Computed values

[RPBE//rev-vdW-DF2] reaction Si2H6* + Br* → SiH3SiH2* + HBr* on Si-terminated tetragonal MoSi2(112) (remark: not checked against measurements): energy of reaction with all species adsorbed separately = 0.63 eV
[r2SCAN meta-GGA] amorphous InGaZnO4 (a-InGaZnO4), Zn atom (bonded to 4 O; 3.58 Å from the defect) at an O vacancy holding one H (charge -1; as H on metal; the missing O was bonded to 2 Ga and 1 Zn; nearest metals Ga at 1.6 Å, Zn at 1.6 Å, Ga at 1.9 Å, Zn at 3.6 Å and Ga at 3.8 Å) (remark: such values missed their lab check; a learned potential made the glass; metals trap two of the electrons, and in HSE06 such forms are almost never as stable as charge +1; includes a lasting rearrangement of the glass): C_Q (e²qQ/h) of ⁶⁷Zn = 27.3 MHz, quadrupolar asymmetry parameter ηQ = 0.79
[r²SCAN ΔSCF on r²SCAN+rVV10 geometries] dried amorphous SiO2, with strained, exposed Si and 1.4 free OH per nm², O atom (in CHO2; bonded to C, and to Si of the surface) of reacted HCOOH (split into CHO2 (on Si) and H (on O)), coverage 0.69 per nm² (remark: its lab check passed, but had no case like this; one small patch, and a learned potential made the glass; the surface is metastable, as it has a lower form; other products may be lower): O 1s core-electron binding energy (CEBE) from the adsorbate-free substrate's vacuum level on a scale anchored to one measured line = 539.68 eV, ΔBE(O 1s) vs. the substrate peak = 1.51 eV, O 1s initial-state shift vs. the substrate line = 1.33 eV, ΔBE_final(O 1s) vs. substrate peak = 0.18 eV
[scalar-relativistic MP2] an isolated pair of neutral Mg and Zr atoms, lowest electronic state found, head-on collision, by centre-of-mass energy (remark: not checked against measurements): r_min(E = 3 eV) = 2.042 Å, r_min(E = 10 eV) = 1.619 Å, r_min(E = 30 eV) = 1.314 Å, r_min(E = 100 eV) = 0.994 Å, r_min(E = 300 eV) = 0.717 Å, r_min(E = 1000 eV) = 0.4979 Å
[DFT (PBEsol)] B3 aluminum antimonide, O interstitial (O_{i}), defect charge of -2: on-site force constant of O along the softest direction = 4.0 eV/Å², on-site IFC of O (intermediate axis) = 16.0 eV/Å², O self-force constant along the stiffest principal axis = 16.0 eV/Å²
[HSE06-D3(BJ)//r²SCAN+rVV10] Si(100)(2×1)-H, one H atop each dimer atom, etch step (*Si)2(*SiH)SiH + Cl2(g) → (*Si)2SiHCl + *SiHCl (Cl2 breaking the Si-Si dimer bond), surface unit cell of 1.18 nm² (remark: r2SCAN+rVV10 missed its lab check on barriers; a lower path may exist): activation energy from the adsorbed state = 0.50 eV, apparent activation barrier relative to the separated reactants = 0.27 eV, energy barrier for the back reaction = 3.76 eV, overall energy barrier (largest energy rise from any state to any later state) = 0.50 eV
[ωB97M-V//r²SCAN+rVV10] α-AlF3(01-12) at its fivefold site, reaction Al* + 3 F* + 2 Zn(C2H5)2(g) → Al vacancy + AlF(C2H5)2(g) + 2 ZnF(C2H5)(g) at a top Al atom (originally bonded to 5 F), 1.92 nm² cell (remark: r2SCAN+rVV10 missed its lab check on which materials etch): overall ΔE per removed atom = 6.82 eV
[LAK on r²SCAN geometries] amorphous Ga2O3 (a-Ga2O3), O atom (neighbours Ga at 1.84 Å (which has 4 O), Ga at 1.85 Å (4 O), Ga at 1.88 Å (4 O); 3.72 Å from the defect) at an O vacancy holding one H (charge +1; as H on metal; the missing O was bonded to 3 Ga; nearest metals Ga at 1.7 Å, Ga at 1.9 Å, Ga at 2.1 Å, Ga at 3.3 Å and Ga at 3.4 Å) (remark: such values missed their lab check; a learned potential made the glass): NQCC C_Q for ¹⁷O = 6.01 MHz, quadrupolar asymmetry parameter ηQ = 0.26
[r²SCAN+rVV10 with HSE06 band edges] 2H-MoTe2 in P63/mmc, H on Te's site (remark: this method missed its lab check): highest stable charge state = 1 e, lowest stable net charge = -1 e
[rev-vdW-DF2] CHCHC adsorbed on Rh(211) precovered with 5.6 O per nm², 1.07 nm² cell (remark: this method missed its lab check on clean surfaces; the search may have missed a lower arrangement of the layer): formation energy relative to CH4(g) and H2(g) = 3.16 eV, coverage-induced change in adsorption energy from the clean surface (positive if weaker) = 0.78 eV
[r2SCAN meta-GGA] Cl-doped (11-21)[1-100] symmetric tilt GB in hcp Ru, Ru substitutional site, 0.7 Å off the boundary plane, 1 solute/0.84 nm² (remark: this method missed its lab check): solute binding energy relative to a substitutional site in bulk Ru, negative if bound = -1.13 eV
[transition-state theory on r²SCAN+rVV10] NH2/NH-terminated amorphous Si3N4 (4.3 NH2/nm², 4.3 NH/nm²), Mo(CO)6 adsorbed on a full inhibitor layer of butanal (bound by butanal → C4H8O*; 0.9 per nm²), at a gas pressure of 10 Pa, in a 1.16 nm² simulation cell (remark: not checked against measurements; one patch of a glass that a learned potential made; the slab has a lower form; with estimated vibrations): common logarithm of the fraction of sites occupied by the intact molecule at equilibrium at 250 °C, disregarding reactions = -7.7
[ωB97X-D3(BJ)] gas-phase oxidative addition of CH4 to Rh(acac) giving RhH(acac)(CH3), acac: acetylacetonate: C···H separation in the product after cleavage of this bond = 2.38 Å, BO_Mayer(C–H) of the broken bond in the product = 0.04, new Rh–C bond length in the product = 2.01 Å, Rh-C Mayer BO (bond formed, product) = 1.02, new Rh–H bond length in the product = 1.50 Å, Rh-H Mayer BO (bond formed, product) = 0.96
[r2SCAN meta-GGA] monoclinic HfO2 in P21/c, N on O's site, on the O site with 3 Hf neighbours at a mean 2.08 Å, net spin 1 μB at charge +2 and 0 μB at charge +1, in a metastable form at charge +1 (remark: it has rearranged away from the named sites; one charge is never the lowest (negative U); from an extrapolated curve; such barriers missed their lab check, and real ones can be far lower): nonradiative electron capture barrier in the Marcus approximation, charge state +2 before capture = 0.63 eV
[transition-state theory on rev-vdW-DF2//r²SCAN+rVV10] non-crystalline Al2O3 with 7.2 surface OH groups per square nanometer, reaction [C4H9O3P]H* + HfCl4 → [C4H9O3P]HfCl3* + HCl at a full inhibitor layer of butylphosphonic acid (bound by BuPO3H2 + OH* → PC4H10O3* + H2O; 5.4 per nm²), less one molecule per cell,, at a gas pressure of 10 Pa, in a 1.11 nm² simulation cell (remark: not checked against measurements; a chelated product may be lower; one patch of a glass that a learned potential made; the reference layer relaxed to a lower form; the slab has a lower form; with estimated vibrations): log10(r_net / s⁻¹) per site at 150 °C, competing reactions neglected = 0.6, log10(r_net / s⁻¹) per site at 250 °C, competing reactions neglected = 0.3, log10(r_net / s⁻¹) per site at 350 °C, competing reactions neglected = 0.2
[ωB97M-V/C-PCM//B3LYP-D4] step [BF2(OH)2]⁻ + H2O → [BF(OH)3]⁻ + HF in aqueous medium, 1 M undissociated species in pure water, implicit solvent only (remark: ωB97M-V favors borates' fluorination far too much, to judge by measurements): G(products) − G(reactants) at 25 °C = 57.0 kJ/mol
[r²SCAN+rVV10] Hf(NMe2)4 adsorbed on bare bixbyite In2O3(111), intact molecule, surface coverage 0.56 nm^-2: net Bader charge of the adsorbate = 0.19 e, ΔE_vac on adsorption = -0.66 eV
[harmonic transition-state theory on optB88-vdW//rev-vdW-DF2] the reaction AlH3(N(CH3)3)* → AlH3* + N(CH3)3* on Al/Ni-terminated NiAl(110) precovered with 8.5 CO per nm², 0.94 nm² cell (remark: the same calculation in rev-vdW-DF2 missed its lab check on clean surfaces' barriers; only an estimate, as no saddle converged; may be too fast, as any rise to the separated fragments isn't counted): log10 k_fwd (s⁻¹) at 200 °C = 1.4, log10 k_fwd (s⁻¹) at 300 °C = 3.7, log10 k_fwd (s⁻¹) at 400 °C = 5.3, log10(sr) at 300 °C, with sr the reactive sticking coefficient without blocking by the layer = -8.0
[r²SCAN+rVV10] 6-atom Mn cluster on the Cu(111) surface, lowest-energy flat-lying configuration: min. d(Mn–Mn), intracluster = 2.68 Å, d_min to surface Cu = 2.41 Å, total Bader charge of the cluster = 2.04 e, Hirshfeld net spin population N↑ − N↓ of the cluster = 0.2 Bohr magnetons, metal–support adhesion energy of the whole cluster, with the free cluster held in its adsorbed shape (positive if bound) = 11.62 eV
[r²SCAN+rVV10//rev-vdW-DF2] Cr(C6H6)(CO)3(s), molecular solid, P21/m, 2 f.u. per primitive cell (remark: the same calculation in rev-vdW-DF2 missed its lab check on differences between like compounds): electronic sublimation energy (no vibrational corrections) = 110.0 kJ/mol, heat of sublimation at 298 K = 103.7 kJ/mol
[r²SCAN+rVV10] monoclinic (P21/c) Hf0.5Zr0.5O2 with Si on 6.25% of the cation sites, clamped to the polar phase's (111) plane at -1% biaxial strain, in its own lowest orientation, one quasi-random Hf15Zr15Si2O64 cell (remark: the monoclinic phase is strongly distorted): average AIM (Bader) charge of Si = 3.30 e, average AIM (Bader) charge of Hf = 2.73 e, average AIM (Bader) charge of Zr = 2.69 e, average AIM (Bader) charge of O = -1.37 e
[rev-vdW-DF2] cod adsorbed on Ir(111), cod: 1,5-cyclooctadiene (remark: this method missed its lab check): energy of adsorption (negative = exothermic) = -2.07 eV, formation energy relative to CH4(g) and H2(g) = 6.11 eV
[B2GP-PLYP-D3(BJ)//ωB97X-D3(BJ)] gas-phase dissociative ionization e⁻ + SiF3(acac) → SiF2(acac) + F⁺ + 2 e⁻, acac: acetylacetonato (remark: not checked against measurements): thermochemical threshold at 0 K = 22.43 eV
[r2SCAN meta-GGA] amorphous indium gallium oxide with an atomic In:Ga ratio of 3:1, O atom (bonded to 4 In; 2.83 Å from the defect) at an O vacancy (charge 0; the missing O was bonded to 2 In and 1 Ga; nearest metals Ga at 1.6 Å, In at 2.0 Å, In at 2.6 Å, In at 2.9 Å and In at 3.7 Å) (remark: not checked against measurements; a learned potential made the glass; with the core hole its sign may differ): initial-state oxygen 1s core-electron binding energy minus its mean value in the film without defects = 0.21 eV, O 1s binding energy shift without final-state effects, relative to the same atom in the absence of the defect = 0.08 eV